TaO(AsO4) [Pnma] by DFT (PBEsol) → crystallographic density Dx 5.66 g/cm³
Au2NaK3As2 [P2_1/m] by r2SCAN+rVV10 → crystallographic density Dx 5.27 g/cm³, energy above the convex hull of competing phases 15 meV per atom, atomisation energy per atom 2.78 eV per atom
anti-K2NiF4-type Ca4Sb2O by r2SCAN+rVV10 → crystallographic density Dx 3.95 g/cm³, energy above the convex hull of competing phases -74 meV per atom, atomisation energy per atom 4.35 eV per atom
(NO2)H3F4 [Cm] by rev-vdW-DF2 → crystallographic density Dx 1.55 g/cm³, energy above the convex hull of competing phases 20 meV per atom
MoTl3H5TeO9 [P1] by r2SCAN+rVV10 → crystallographic density Dx 5.95 g/cm³, energy above the convex hull of competing phases 34 meV per atom, atomisation energy per atom 4.04 eV per atom
MgCs2Se2 [Ibam] by r2SCAN meta-GGA → crystallographic density Dx 3.96 g/cm³, energy above the convex hull of competing phases -36 meV per atom, atomisation energy per atom 3.12 eV per atom
ZnGe2As2S2 [P-3m1] by r2SCAN+rVV10 → crystallographic density Dx 4.62 g/cm³, energy above the convex hull of competing phases 73 meV per atom, atomisation energy per atom 3.48 eV per atom
Os2TaTi [Fm-3m] by r2SCAN meta-GGA → crystallographic density Dx 16.54 g/cm³, energy above the convex hull of competing phases 33 meV per atom, atomisation energy per atom 7.79 eV per atom, Fermi-level density of states 0.72 per eV per atom